| compound | symmetry | functional | result |
|---|---|---|---|
| Sr3AsIBr2 | P4/mmm, no. 123 | PET-MAD-S 1.6 (machine-learned potential) | enthalpy of formation -2.09 eV per atom |
| Cd4Se3O | P-43m, no. 215 | vdW-DF-cx | aggregate shear-wave velocity V_S 1.023 km/s; elastic Debye temperature θ_D 119.3 K |